HfSiO4 (I41/amd), La on Hf's site next to a vacancy of O, charge -2, spin 1/2, about Cs symmetry, nucleus: Hf with 7 O at 2.10 to 2.28 Å, with the most spin by DFT-HSE06 (remark: hardly checked against measurements for such a metal; the orbital term is left out, and may be large; the isotropic part lacks core polarization) → A_iso(¹⁷⁷Hf) 167 MHz, axial part (A∥ − A_iso)/2 of the ¹⁷⁷Hf hyperfine tensor 13.8 MHz
Al₃Ni₂ (P-3m1, #164), suspended (11-20)-oriented film, 1.4 nm in thickness,, 7 atomic layers thick, [0001] transport direction, T = 300 K by DFT-r2SCAN (remark: not checked against measurements) → ballistic-limit G/W (chemical potential shift Δμ = -0.2 eV) 10.5 G₀/nm, ballistic-limit G/W (chemical potential shift Δμ = -0.1 eV) 10.2 G₀/nm, ballistic-limit G/W (chemical potential shift Δμ = +0.1 eV) 9.70 G₀/nm, ballistic-limit G/W (chemical potential shift Δμ = +0.2 eV) 9.32 G₀/nm
the reaction H2* → 2 H* on Ru/Si-terminated CsCl-type RuSi(110) precovered with 6.2 P per nm², 0.97 nm² cell by rev-vdW-DF2 (remark: this method missed its lab check on clean surfaces' barriers; it binds differently on the clean surface) → change in apparent activation energy relative to the clean surface, both measured from the gas phase 0.88 eV
gallium zinc oxide (amorphous, 2 Ga per 1 Zn), Zn atom (with a share of the trapped electrons; neighbours O at 1.95, 1.98 and 2.03 Å; nearest metal Zn at 2.45 Å; 2.58 Å from the defect) at interstitial H (charge -1; as a hydroxyl; nearest metals Zn at 2.3 Å, Ga at 2.4 Å, Ga at 2.5 Å, Zn at 2.6 Å and Ga at 3.3 Å) by HSE06 ΔSCF on r2SCAN geometries (remark: not checked against measurements; a learned potential made the glass; it may ionize in a larger cell; metals trap two of the electrons; without the cell's charged background, about 0.2 eV higher per unit of positive charge) → Zn 2p core-level binding energy shift relative to the Zn average in the defect-free film -1.10 eV